Computed values

Sr₄Bi₂O (No. 107); r²SCAN; rigidity modulus: 26 GPa; elastic modulus (E): 64 GPa
BaAs₂O₆ (No. 15); r²SCAN; formation energy from the elements: -1.91 eV per atom
phoenicochroite (Pb₂CrO₅), carriers: holes; HSE06 with spin-orbit coupling where it matters, at 300 K; hole density-of-states effective mass (HSE06): 3.84 mₑ
SrYScTe4 (Pnma); r²SCAN; ρ_calc: 5.28 g/cm³; E_compound − E_competing phases: 4 meV/atom; atomization energy per atom: 4.42 eV per atom
Mg2PN3 (Cmc21); r²SCAN; ρ_calc: 3.12 g/cm³; E_compound − E_competing phases: -244 meV/atom; atomization energy per atom: 4.65 eV per atom
hafnon (HfSiO₄); HSE; calculated Eg^dir: 7.68 eV; calculated electronic band gap Eg with SOC included: 7.28 eV [measured: HfSiO4 (amorphous): band gap 6.0 eV]
Ni₃Sn₄ (No. 12); Meep, on r2SCAN; wire-grid extinction ratio (ER) at λ = 193 nm: 13.9 dB; WGP transmittance at 193 nm: 30 %
LiNbO3-type MgSnO₃, temperature: 300; Boltzmann equation in the hybrid HSE06; average lattice thermal conductivity at 300 K from the Boltzmann transport equation (HSE06): 16.91 W/m-K; LTC in the most thermally resistive direction at 300 K from the phonon Boltzmann equation at the HSE06 level: 15.71 W/m-K; highest-to-lowest directional ratio of lattice thermal conductivity κl at 300 K obtained by solving the BTE with HSE06: 1.23; avg. phonon linewidth/frequency (300 K, BTE, HSE06): 1.07 %; relative weight of the Wigner coherence term in κ_lat at 300 K (BTE with the HSE06 hybrid functional): 1.60 % [measured: MgSnO3 (phase not stated): thermal conductivity 0.0761 W/(cm K), or 7.61 W/(m K) (317.3 K, bulk density 5.18 g/cm3, water absorption 0.26%)]